First-principles data

Within BEEF-vdW, CuMnY₂C in P4/mmm, tetragonal (remark: not the ground state) is found to have a density of states within about 0.4 eV of the Fermi level of 0.799 states/eV per atom, a spin polarisation near the Fermi level of -40.07 % and a largest spin moment on one atom of 2.472 μB.

Al-site Mg in AlTa₃C₂ in P6₃/mmc, hexagonal (12.5% Mg-doped) was studied in r2SCAN, where its density of states within about 0.4 eV of the Fermi level equals 0.233 states/eV per atom.